Q: What does r2SCAN + T-matrix and Boltzmann transport give for Cr on Ga's site in ZnInGaO4 in R3m (ordered model, charge +1, 2 unpaired electrons, no free-carrier scattering, 1e20 defects/cm³) (remark: this method missed its lab check on dopants that give free carriers; leaves out scattering by the defect's spin or reorientation; the real, disordered material conducts heat much less well)?
A: The ⟨τph-def⁻¹⟩ at 0.5 THz (mass difference only) is 0.00036 ns⁻¹, the ⟨τph-def⁻¹⟩ at 1 THz (mass difference only) is 0.0056 ns⁻¹, the ⟨τph-def⁻¹⟩ at 1.5 THz (mass difference only) is 0.029 ns⁻¹, the ⟨τph-def⁻¹⟩ at 2 THz (mass difference only) is 0.087 ns⁻¹, the ⟨τph-def⁻¹⟩ at 3 THz (mass difference only) is 0.17 ns⁻¹ and the ⟨τph-def⁻¹⟩ at 4 THz (mass difference only) is 0.83 ns⁻¹.

Q: What does DFT-PBEsol give for Rh/Rh(111), single adatom at a B-type step with alternating Rh and Ru edge atoms (remark: the same calculation in r2SCAN+rVV10 missed its lab check on barriers; the added element's arrangement is assumed)?
A: The upper-terrace diffusion barrier (hopping) is 0.261 eV, the barrier to adatom hopping along the ascending step edge, on the lower terrace side is 0.802 eV, the step-edge crossing barrier for a downward hop, referenced to the adatom at the upper edge is 0.294 eV, the additional step-edge barrier for hopping down, taken as descent saddle energy minus terrace saddle energy is -0.095 eV, the Eex for descent of the step (from the upper edge) is 0.387 eV and the EES (exchange), descent saddle relative to terrace saddle is -0.002 eV.

Q: What does r2SCAN + T-matrix and Boltzmann transport give for Te on Si's site in diamond cubic Si in Fd-3m (charge +2, no free-carrier scattering) (remark: this method missed its lab check on dopants that give free carriers; rough, as it's largely extrapolated to long waves)?
A: The kL (300 K, defect conc. 1e21 cm⁻³) is 22.7 W/m-K.

Task: estimate the HSE06 on r2SCAN geometries result for an O atom (bonded to 1 In, 1 Ga and 1 Zn; 2.75 Å from the defect) at an O vacancy holding two H (charge +2; as one H on metal and a hydroxyl; the missing O was bonded to 1 In, 1 Ga and 2 Zn; nearest metals In at 2.0 Å, Zn at 2.2 Å, Zn at 2.4 Å, Ga at 2.6 Å and Zn at 3.5 Å) in amorphous In-Ga-Zn oxide (In:Ga:Zn = 1:1:2) (remark: such values missed their lab check; a learned potential made the glass; includes a lasting rearrangement of the glass; the sign means little, as η is near 1).
Answer: ¹⁷O quadrupole coupling C_Q (eQV_zz/h) 3.53 MHz